| Formula | Symmetry | System | Method | Remark | Result |
|---|---|---|---|---|---|
| amorphous In-Ga oxide (In:Ga = 1:1) | - | In atom (with a share of the trapped electrons; neighbours O at 2.11, 2.19, 2.30 and 2.46 Å; nearest metal In at 2.93 Å; 3.68 Å from the defect) at interstitial H (charge -1; as a hydroxyl; nearest metals Ga at 2.3 Å, In at 2.5 Å, In at 2.7 Å, In at 2.7 Å and In at 2.9 Å) | r²SCAN | such values missed their lab check, which had only other elements; a learned potential made the glass; metals trap two of the electrons, and in HSE06 such forms are almost never as stable as charge +1 | ¹¹⁵In NMR quadrupolar coupling parameter C_Q -310 MHz; EFG asymmetry parameter η 0.70 |
| alpha-quartz SiO2 | P3221 | C on Si's site, charge -1, spin 1/2, about C1 symmetry, nucleus: Si with 4 O at 1.61 to 1.63 Å, 2.65 Å from the atom with the most spin | HSE | this charge is never the stable one | integrated spin magnetization in the atom's Voronoi volume 0.004 electrons; site-projected net spin of s character (PAW sphere) 0.002 electrons; PAW-sphere p spin population of the atom 0.003 electrons; integrated d spin density inside the atomic PAW sphere 0.001 electrons |
| Ag at the Σ5 (210)[001] symmetric tilt grain boundary of Ir (fcc) | - | on Ir sites, solute coverage 6.05 atoms/nm² | PBEsol + Landauer transport | the same calculation in r2SCAN missed its lab check on pure metals' clean boundaries; may not be converged | increase in resistance-area product over the clean boundary 0.356 fΩ m²; areal resistance 0.804 fΩ m²; ⟨R⟩, average electron reflection probability 62.4 %; area-normalized Landauer conductance 0.7768 ×10¹⁵ S/m² |
| pair of neutral Kr and Ta atoms in vacuum | - | state: lowest found, energy reference: free atoms | scalar-relativistic Hartree-Fock | not checked against measurements; lacks spin-orbit coupling, which matters here | interatomic potential energy U(r) at r = 1.1 Å 149.1 eV; interatomic potential energy U(r) at r = 1.2 Å 100.7 eV; interatomic potential energy U(r) at r = 1.3 Å 68.49 eV; interatomic potential energy U(r) at r = 1.4 Å 47.15 eV; interatomic potential energy U(r) at r = 1.5 Å 32.83 eV; interatomic potential energy U(r) at r = 1.6 Å 23.01 eV |